First-principles data

rMS-RPBEl predicts that P substituting for Si (site 5 of 6) in Si3C in P-1 (1 in 24) has a DOS within ~0.4 eV of EF of 0.142 states/eV per atom.